Computed values

| formula | space group | functional | result |
|---|---|---|---|
| hexagonal BaGaSi | P-6m2 | r2SCAN | solar absorptivity of a planar surface 59 %; plasmonic quality factor −ε_1/ε_2 at 532 nm 0.00; R(532 nm) 42 %; daylight transmittance at a film thickness of 10 nm 30 %; absolute reflectance anisotropy between polarizations at 532 nm 20 points |
| rhombohedral MgPtSn | R-3m | r2SCAN | solar absorptivity of a planar surface 33 %; plasmonic quality factor −ε_1/ε_2 at 633 nm 0.67; R(633 nm) 63 %; daylight transmittance at a film thickness of 10 nm 33 %; absolute reflectance anisotropy between polarizations at 633 nm 4 points; ⟨ε_2^inter⟩ (λ = 800–2500 nm) 36.3 |
| monoclinic PdTa2Se6 | C2/m | r²SCAN+rVV10 | solar absorptivity of a planar surface 63 %; plasmonic quality factor −ε_1/ε_2 at 633 nm 0.00; R(633 nm) 36 %; daylight transmittance at a film thickness of 10 nm 38 %; absolute reflectance anisotropy between polarizations at 633 nm 12 points; ⟨ε_2^inter⟩ (λ = 800–2500 nm) 6.8 |
| Nb2NS2 | P-3m1 | r²SCAN+rVV10 | solar absorptivity of a planar surface 54 %; plasmonic quality factor −ε_1/ε_2 at 633 nm 0.00; R(633 nm) 42 % |